DFT results

formula & system & theory & Si-C internuclear distance across the new bond in the optimized product structure [Å] & H-C internuclear distance across the new bond in the optimized product structure [Å] \\
\hline
otherwise H-terminated 4H-SiC(000-1) & reaction SiH3CH3(g) → SiH2CH3* + H* (dissociative adsorption) at two neighbouring top atoms (bare C and bare C), surface cell area 0.98 nm² & r2SCAN+rVV10 & 1.87 & 1.10 \\